SrPbF6 in R-3 by SG4 -> conduction-band effective mass 1.05 m_0